* gaseous InMe3, name: trimethylindium (TMIn): ωB97M-V without VV10//ωB97X-D3(BJ) magnitude of the dipole moment 0.01 D